Computed values

We ran r2SCAN on tetragonal Ba4SnSb (I41/amd, #141) and found that its B_0 is 23 GPa.
When tetragonal Cs2AsOF5 (I4mm, #107) is calculated with r2SCAN, the B_0 is 18 GPa.
When orthorhombic Ag3Sn (Imm2, #44) is calculated with r2SCAN, the B_0 is 85 GPa.
When tetragonal Ca2MnNi3As4 (P-4m2, #115) is calculated with r2SCAN, the B_0 is 96 GPa.